Relaxed structures from a DFT study of the gas-phase protolysis PtF6 + H2O2 → Pt(OOH)F5 + HF

They can include metastable forms and fragments. Learned potentials proposed many of the starting structures.

A free molecule (5 F, 1 H, 2 O and 1 Pt atoms, triplet), relaxed in ωB97X-D3(BJ):
9
pbc="F F F"
Pt -0.157 0.622 0.383
F -0.35 1.873 -0.985
F 0.051 -0.665 1.719
F -0.915 1.815 1.603
F 1.542 1.289 0.76
F -1.838 -0.081 -0.021
O 0.714 -0.644 -0.985
O 0.236 -1.851 -0.89
H 0.718 -2.358 -1.583

A free molecule (5 F, 1 H, 2 O and 1 Pt atoms, singlet), relaxed in ωB97X-D3(BJ):
9
pbc="F F F"
Pt 0.137 -0.578 0.457
F 0.269 -1.995 -0.748
F 0.044 -1.776 1.886
F 1.994 -0.518 0.601
F -0.001 0.873 1.623
F -1.721 -0.6 0.278
O 0.288 0.712 -1.148
O -0.588 1.669 -1.072
H -0.423 2.214 -1.876

The reactants' complex (6 F, 2 H, 2 O and 1 Pt atoms, triplet), relaxed in ωB97X-D3(BJ):
11
pbc="F F F"
Pt -0.123 0.005 -1.166
F 1.394 0.391 0.099
F -0.212 1.795 -1.628
F -1.312 0.391 0.317
F -1.56 -0.362 -2.305
F 1.044 -0.388 -2.529
F -0.12 -1.749 -0.537
O 0.916 -0.135 2.352
H 1.165 0.116 1.248
O -0.366 -0.142 2.532
H -0.826 0.079 1.618

The reactants' complex (6 F, 2 H, 2 O and 1 Pt atoms, triplet), relaxed in ωB97X-D3(BJ):
11
pbc="F F F"
Pt 0.16 0.458 1.244
F 1.445 -0.143 2.442
F 0.198 2.139 2.042
F -1.204 -0.07 2.391
F -1.12 1.013 -0.012
F 1.492 0.956 0.033
F 0.11 -1.403 0.331
O -0.675 -1.191 -1.948
H -0.218 -1.33 -0.646
O 0.1 -0.3 -2.494
H -0.287 -0.132 -3.383
